formula & symmetry & case & theory & remark & result \\
\hline
Sr3BiO6 & R-3 & +0.5% uniaxial strain along [0001] & PBEsol & - & V/N 16 Å³ per atom \\
Y$_2$Rh$_2$Co & Immm & at 15 GPa & LDA & - & density of states N(E) averaged over approximately E$_F$ ± 0.2 eV 0.983 states/eV per atom; spin polarisation in the vicinity of the Fermi level -41.29 %; largest on-site spin moment 0.680 μ_B \\
CoNiGa$_2$ & P4/mmm & P4/mmm order with 11% unlike pairs & MVS & doubtful & density of states N(E) averaged over approximately E$_F$ ± 0.4 eV 0.483 states/eV per atom; spin polarisation in the vicinity of the Fermi level 5.79 %; largest on-site spin moment 0.727 μ_B \\
ordered Si$_{2.5}$Ge$_{1.5}$C & R3m & +4.5% shear strain between [11-20] and [1-100] & MACE-MPA-0 (machine-learned potential) & - & elastic strain energy 2.492 meV atom⁻¹; shearing stress (τ) 1.064 GPa \\